Computed values

chlorinated monoclinic HfO2(-111), with 2.3 terminal Cl and 6.9 bridging Cl per nm², surface Hf atom (bonded to 5 O and 2 Cl; 2.3 Å below the surface's top heavy atom; one of 3 alike) by r2SCAN ΔSCF on r2SCAN+rVV10 geometries (remark: its lab check passed, but had no case like this; less sure for a transition metal in a compound) -> core-level Hf 4f7/2 binding-energy shift (relative to the substrate's own line) -0.36 eV, initial-state part of the Hf 4f7/2 shift (relative to the substrate's own line) -0.42 eV, final-state (screening) part of the Hf 4f7/2 shift (relative to the substrate's own line) 0.06 eV